DFT results

With r2SCAN, we obtain for diffusion of P along the Σ9 (221)[1-10] symmetric tilt grain boundary of fcc Ir (remark: this method missed its lab check) an energy of the segregated solute minus that at its most stable site in bulk Ir of -2.12 eV.